Crystal & Symmetry & System & Theory & Remark & Electron work function [eV] \\
\hline
Ni3Cu7 & C2/m & (110) surface, 10.2 Å film & r²SCAN+rVV10 & - & 4.74 \\
La3In2Ge & P-3m1 & (10-10) surface, 9.3 Å film & PBEsol & - & 3.13 \\
TiVGe & Pnma & (001) surface, 16.0 Å film & OFR2 & - & 4.18 \\
trigonal PtAg(10$\bar{1}$0) & P$\bar{3}$m1 & 9.6 Å slab & LDA & doubtful: the cells may differ in a second way, such as a distortion that only some of them made, so their differences needn't come from the stated change & 5.35 \\
MoCoGe & Pnma & (001) surface, 6.9 Å film & r²SCAN+rVV10 & - & 4.48 \\
hexagonal Ca$_3$Sn(0001) & P6$_3$/mmc & 8.3 Å slab & optB88-vdW & doubtful & 3.06 \\
tetragonal Ti$_3$FeRh$_2$(101) & P4/mmm & 11.2 Å slab & HISS & - & 3.31 \\
Ti3Ni3Ge2Si & P-62m & (10-10) surface, 21.3 Å film & r2SCAN & - & 3.72 \\
TaSn$_3$S$_6$Se$_2$ & - & 2D form & r²SCAN+SOC & doubtful & 5.46 \\
Ti5Rh4Pt & P4/mmm & (110) surface, 6.1 Å film & HSEsol & - & 4.45 \\
orthorhombic MnPt$_5$(100) & Cmmm & 7.7 Å slab & r2SCAN & - & 5.25 \\
tetragonal Co$_4$Pt$_4$Ni(100) & I4/mmm & 7.9 Å slab & HSE06 & - & 4.49 \\